First-principles data

ordered In₀.₂Ga₀.₈Sb(11-20) (R3m), 4.5 Å film | PBEsol | electron affinity 3.7 eV
molybdenum monoarsenide (P6₃/mmc) | r2SCAN | density of states within about 0.4 eV of the Fermi level 0.462 states/eV per atom
rubidium aluminate(010) (Pna2₁), 8.0 Å film | PBE | calculated band gap 2.8 eV
rhombohedral tetraaluminium tricarbide(11-20), 8.4 Å film | PBE | electron affinity 3.8 eV
GeS₄Sb₂ (R3m), neutral vacancy on the antimony sublattice (site 2 of 2), 28-atom cell, from the pure elements | rVV10 | formation energy 1.2 eV
aluminum trihydride(11-20) (R-3c), 9.0 Å film | PBE+D3 | electron affinity 4.6 eV
hcp elemental ruthenium(10-10) (P6₃/mmc), 9.3 Å film | PBEsol | density of states within about 0.2 eV of the Fermi level 1.318 states/eV per atom
molybdenum mononitride (P6₃/mmc), neutral oxygen in an interstitial position, 32-atom cell | LDA | density of states within about 0.4 eV of the Fermi level 0.363 states/eV per atom
MgAl2 (Cmcm), (100) surface, 8.3 Å film | r2SCAN (remark: doubtful) | density of states within about 0.2 eV of the Fermi level 0.330 states/eV per atom
V2Si3C5 (P3m1), neutral C-on-Si antisite (site 3 of 3), 40-atom cell | r2SCAN | density of states within about 0.4 eV of the Fermi level 0.341 states/eV per atom | spin polarisation near the Fermi level 18.21 % | largest spin moment on one atom 0.291 μB
FeMnNi₆ (P4/mmm), lithium dopant on a nickel site (next to 4 Mn and 8 Ni), under -2% of biaxial strain in the (001) plane, 4.17% Li | PBEsol | density of states within about 0.4 eV of the Fermi level 0.830 states/eV per atom | spin polarisation near the Fermi level -16.73 % | net spin moment of the cell 37.45 μB | largest spin moment on one atom 3.237 μB
ordered In₀.₇₅Ga₀.₂₅N (P3m1), neutral vacancy on the indium sublattice (site 2 of 3), 32-atom cell | PBE | mean outward shift of the defect site's first shell of neighbours 0.186 Å | largest shift of a host atom 0.312 Å
ordered Ge₁.₅Si₁.₅N₄ (R3), neutral vacancy on the silicon sublattice, 28-atom cell | PBEsol | mean outward shift of the defect site's first shell of neighbours 0.150 Å | largest shift of a host atom 0.280 Å
AuCu₂Sn(100) (Ama2), 8.7 Å film | PBE+rVV10L (remark: doubtful: it includes the strain energy of another functional's geometry) | surface energy 1.0 J/m²
ordered Cd₀.₅Zn₀.₅Te(11-20) (R3m), 4.5 Å film | PBE | surface energy 0.2 J/m²
ordered ZnS₀.₇₅Se₀.₂₅(11-20) (P3m1), 3.8 Å film | r2SCAN | ionization potential 6.5 eV
thorium hexaboride(311) (Pm-3m), 3.7 Å film | PBEsol | work function 4.1 eV [measured: ThB6 (Pm-3m): work function = 2.92 eV (thermionic emission)]
Pt₂Se₆V (C2/m), 2D sheet, 1 layer | PBE+D3(BJ) (remark: doubtful: the cell's symmetry or starting geometry may have kept it from a lower structure) | formation energy -0.3 eV per atom
TaW3Si8 (P4/mmm), neutral Si vacancy (next to 5 Si, 2 Ta and 3 W), 24-atom cell, from the pure elements | PBEsol | formation energy 3.1 eV
AgIrSi₂ (Pmn2₁) | PBEsol | lattice constant a 3.568 Å | lattice constant b 5.584 Å | lattice constant c 6.068 Å
1T-HfS2 (P-3m1) | vdW-DF-cx | formation energy -1.8 eV per atom
ordered Sn₀.₅Ge₀.₅HfO₃, 2D sheet | PBE0@PBE (remark: doubtful) | ionization potential 7.0 eV
AsCd₂I (P3m1), 2D sheet, 3 layers | LDA | cleavage energy 0.2 J/m²
CdGaInO₄ (Imma) | PBE | formation energy -1.5 eV per atom